First-principles data

zircon-type HfSiO4, Hf-site vanadium, q = 0, S = 1/2, near-D2d symmetry by hybrid DFT (HSE06) => summed spin population Σρ(Hf) 0.00 electrons, summed spin population Σρ(O) -0.06 electrons, summed spin population Σρ(Si) 0.00 electrons, summed spin population Σρ(V) 1.05 electrons
Ga-doped wurtzite CdSe (P6₃mc) with Ga on 2.78% of the Cd sites (4.9×10²⁰ cm⁻³), neutral dopants in a periodic supercell, lattice constants fixed at the undoped r2SCAN+rVV10 values, without SOC by TASK on r2SCAN geometries (remark: not checked against measurements) => Fermi level referenced to the CBM in the charged, jellium-compensated undoped cell with as many conduction electrons 0.964 eV
amorphous oxide with a metal composition of In:Ga:Zn = 3:2:1, Ga atom (bonded to 4 O; 3.26 Å from the defect) at an O vacancy (charge +2; the missing O was bonded to 4 In; nearest metals In at 2.3 Å, In at 2.4 Å, In at 2.6 Å, In at 2.7 Å and Ga at 3.3 Å) by LAK on r2SCAN geometries (remark: such values missed their lab check; a learned potential made the glass; the structure isn't a minimum in HSE06; the sign means little, as η is near 1) => C_Q(⁷¹Ga) 28.6 MHz
amorphous oxide with a metal composition of In:Ga:Zn = 2:3:1, In atom (with a share of the trapped electrons; neighbours O at 2.12, 2.14, 2.16 and 2.42 Å; nearest metal Ga at 2.80 Å; 2.63 Å from the defect) at interstitial H (charge -1; as a hydroxyl; nearest metals Zn at 2.4 Å, Zn at 2.5 Å, In at 2.6 Å, Ga at 2.9 Å and Ga at 3.3 Å) by HSE06 on r2SCAN geometries (remark: such values missed their lab check, which had only other elements; a learned potential made the glass; metals trap two of the electrons, and in HSE06 such forms are almost never as stable as charge +1; includes a lasting rearrangement of the glass) => indium-115 quadrupolar coupling C_Q -167 MHz, quadrupolar asymmetry parameter ηQ 0.25